DFT results

r²SCAN+rVV10//rev-vdW-DF2 run on the reaction Ru(EtCp)(dmpd)* → Ru(EtCp)* + dmpd* on Ru(0001) precovered with 7.5 CO per nm², 1.59 nm² cell, dmpd: 2,4-dimethylpentadienyl (remark: the same calculation in rev-vdW-DF2 missed its lab check on clean surfaces' barriers; the barrier may be too high, as the path starts above the reactants' lowest state; DFT didn't follow the whole path; the clean surface's value is doubtful) finished: ΔΔE_TS (covered − clean, each vs. gas phase) = 0.48 eV
RPBE//rev-vdW-DF2 run on SiH3N(CH3)2* dissociation to SiH2N(CH3)2* + H* on the (112) face of Si-terminated tetragonal MoSi2 carrying 2.4 (CH3)3CN per nm², slab cell with a surface area of 1.65 nm² (remark: it binds differently on the clean surface; the clean surface's cell may differ in width) finished: ΔΔE_TS (covered − clean, each vs. gas phase) = 1.90 eV
optB88-vdW//rev-vdW-DF2 run on elementary step (CH3)2NNH2* → CH3N(CH2)NH2* + H* on O-covered Mo(110) with 10.7 preadsorbed O atoms per nm², slab cell with a surface area of 1.12 nm² (remark: the same calculation in rev-vdW-DF2 missed its lab check on clean surfaces' barriers; the layer has a lower arrangement that the search missed; the barrier may be too high, as the path starts above the reactants' lowest state; the layer rearranges into a higher form than its reference, and a lower one may exist) finished: ΔΔE_TS (covered − clean, each vs. gas phase) = 0.86 eV
rev-vdW-DF2 run on the reaction Rh(CH2CHCH2)3* + O* → Rh(CH2CHCH2)2(CH2CHCH)* + OH* on Rh(211) precovered with 7.9 O per nm², 1.78 nm² cell (remark: this method missed its lab check on clean surfaces' barriers; the barrier may be far too high, as the path may not begin at the reactant's lowest pose; the layer rearranges into a higher form than its reference, and a lower one may exist; it binds differently on the clean surface; the clean surface's cell may differ in width) finished: ΔΔE_TS (covered − clean, each vs. gas phase) = 3.30 eV
optB88-vdW//rev-vdW-DF2 run on reaction Cu(hfac)(cod)* → Cu(hfac)* + cod* on Al-terminated θ-CuAl2(001) precovered with 15.9 Al per nm², 1.83 nm² cell, cod: 1,5-cyclooctadiene, hfac: hexafluoroacetylacetonate (remark: the same calculation in rev-vdW-DF2 missed its lab check on clean surfaces' barriers; the saddle has no imaginary mode on a rigid slab; the surface itself rearranges; it binds differently on the clean surface) finished: ΔΔE_TS (covered − clean, each vs. gas phase) = -0.01 eV
RPBE//rev-vdW-DF2 run on SiH4* + Cl* → SiH3* + HCl* on Si-terminated Mo3Si(110) with a Cl precoverage of 8.9 per nm², slab cell with a surface area of 1.35 nm² (remark: the layer rearranges into a higher form than its reference, and a lower one may exist; it binds differently on the clean surface) finished: ΔΔE_TS (covered − clean, each vs. gas phase) = 4.13 eV
optB88-vdW//rev-vdW-DF2 run on the reaction SiCl* → Cl* + Si* on Ni-terminated δ-Ni2Si(100) (axes b < a < c) precovered with 15.3 Si per nm², 1.05 nm² cell (remark: the same calculation in rev-vdW-DF2 missed its lab check on clean surfaces' barriers; the barrier may be too high, as the path starts above the reactants' lowest state; the clean surface's value is doubtful) finished: ΔΔE_TS (covered − clean, each vs. gas phase) = 1.12 eV
optB88-vdW//rev-vdW-DF2 run on reaction Pt(CO)* → Pt* + CO* on Si-terminated PtSi(011) (axes b < a < c) precovered with 12.7 Pt per nm², slab cell with a surface area of 1.58 nm² (remark: the same calculation in rev-vdW-DF2 missed its lab check on clean surfaces' barriers; the layer has a lower arrangement that the search missed; the barrier may be too high, as the path starts above the reactants' lowest state; the surface itself rearranges; counts from the reactant's rearranged layer; the top may be too high, as its layer is in a higher form than the reactant's; the layer is metastable) finished: ΔΔE_TS (covered − clean, each vs. gas phase) = -0.77 eV
optB88-vdW//rev-vdW-DF2 run on reaction Ru(acac)2(CO)2* → Ru(acac)(CO)2* + acac* on Al-terminated RuAl(100) precovered with 11.2 H per nm², 1.61 nm² cell, acac: acetylacetonate (remark: the same calculation in rev-vdW-DF2 missed its lab check on clean surfaces' barriers; the clean surface was searched harder than the layer; the saddle is mainly another motion than the bond's breaking; it binds differently on the clean surface) finished: ΔΔE_TS (covered − clean, each vs. gas phase) = -1.07 eV
r²SCAN+rVV10//rev-vdW-DF2 run on Ni(CO)4* ⟶ Ni(CO)3* + CO* on Ni/Si-terminated NiSi(111) with a CH3 areal density of 3.5 per nm², slab cell with a surface area of 1.16 nm² (remark: the same calculation in rev-vdW-DF2 missed its lab check on clean surfaces' barriers; the layer rearranges into a higher form than its reference, and a lower one may exist; it binds differently on the clean surface; the clean surface's value is doubtful) finished: ΔΔE_TS (covered − clean, each vs. gas phase) = 1.20 eV
r²SCAN+rVV10//rev-vdW-DF2 run on reaction Co(tmeda)Cl2* → Co(CH3N(CH3)CH2CHN(CH3)CH3)Cl2* + H* on Si-terminated CoSi2(111) precovered with 6.1 I per nm², 1.49 nm² cell, tmeda: tetramethylethylenediamine (remark: the same calculation in rev-vdW-DF2 missed its lab check on clean surfaces' barriers; the barrier may be too high, as the path starts above the reactants' lowest state; the layer rearranges into a higher form than its reference, and a lower one may exist; the search may have missed a lower arrangement of the layer; the clean surface was searched harder than the layer; it binds differently on the clean surface; the clean surface's value is doubtful) finished: ΔΔE_TS (covered − clean, each vs. gas phase) = 2.99 eV
optB88-vdW//rev-vdW-DF2 run on elementary step HCOOH* → COOH* + H* on Cl-covered Ir(111) with 7.8 preadsorbed Cl atoms per nm², slab cell with a surface area of 1.03 nm² (remark: the same calculation in rev-vdW-DF2 missed its lab check on clean surfaces' barriers; the layer rearranges into a higher form than its reference, and a lower one may exist; the search may have missed a lower arrangement of the layer; it binds differently on the clean surface) finished: ΔΔE_TS (covered − clean, each vs. gas phase) = 0.33 eV
r²SCAN+rVV10//rev-vdW-DF2 run on reaction Ti(N(CH3)2)3(Cp)* → Ti(CH3NCH2)(N(CH3)2)2(Cp)* + H* on Si-terminated C54-TiSi2(111) precovered with 2.8 (Cp) per nm², slab cell with a surface area of 1.82 nm² (remark: the same calculation in rev-vdW-DF2 missed its lab check on clean surfaces' barriers; it binds differently on the clean surface) finished: ΔΔE_TS (covered − clean, each vs. gas phase) = 0.58 eV
optB88-vdW//rev-vdW-DF2 run on the reaction W(CH3)6* + H* → W(CH3)5* + CH4* on Si-terminated tetragonal WSi2(112) precovered with 7.2 H per nm², 1.24 nm² cell (remark: the same calculation in rev-vdW-DF2 missed its lab check on clean surfaces' barriers) finished: ΔΔE_TS (covered − clean, each vs. gas phase) = -0.28 eV
rev-vdW-DF2 run on elementary step NiCl2* → NiCl* + Cl* on the Si termination of NiSi2(111) at 15.6 nm⁻² Ni precoverage, slab cell with a surface area of 1.15 nm² (remark: this method missed its lab check on clean surfaces' barriers; the clean surface's value is doubtful) finished: ΔΔE_TS (covered − clean, each vs. gas phase) = -0.08 eV
rev-vdW-DF2 run on the reaction Ir(CH2CHCH2)(CH2CCH2)* → Ir(CH2CHCH2)* + CH2CCH2* on Si-terminated IrSi(011) (axes b < a < c) precovered with 15.3 Si per nm², 1.57 nm² cell (remark: this method missed its lab check on clean surfaces' barriers; the saddle has no imaginary mode on a rigid slab; the surface itself rearranges; the layer is metastable; the saddle is mainly another motion than the bond's breaking; it binds differently on the clean surface) finished: ΔΔE_TS (covered − clean, each vs. gas phase) = -0.41 eV
rev-vdW-DF2 run on reaction AlH3(N(CH3)3)* → AlH2(N(CH3)3)* + H* on Al-terminated Al3Ta(110) precovered with 7.2 Cl per nm², slab cell with a surface area of 1.4 nm² (remark: this method missed its lab check on clean surfaces' barriers; the layer has a lower arrangement that the search missed; the surface itself rearranges; may include a further rebuilding of the surface; the clean surface's value is doubtful) finished: ΔΔE_TS (covered − clean, each vs. gas phase) = -0.03 eV
rev-vdW-DF2 run on the reaction Si2Cl6* → SiCl2SiCl3* + Cl* on Co/Si-terminated CoSi(100) precovered with 13.7 Si per nm², 1.17 nm² cell (remark: this method missed its lab check on clean surfaces' barriers; it binds differently on the clean surface) finished: ΔΔE_TS (covered − clean, each vs. gas phase) = 1.35 eV
optB88-vdW//rev-vdW-DF2 run on reaction Al(C2H5)3* → Al(C2H5)2* + C2H5* on Al-terminated γ-TiAl(110) precovered with 6.6 C2H5 per nm², slab cell with a surface area of 1.37 nm² (remark: the same calculation in rev-vdW-DF2 missed its lab check on clean surfaces' barriers; the barrier may be too high, as the path starts above the reactants' lowest state; the saddle has no imaginary mode on a rigid slab; the surface itself rearranges; the layer rearranges into a higher form than its reference, and a lower one may exist; may include a further rebuilding of the surface; it binds differently on the clean surface) finished: ΔΔE_TS (covered − clean, each vs. gas phase) = 3.61 eV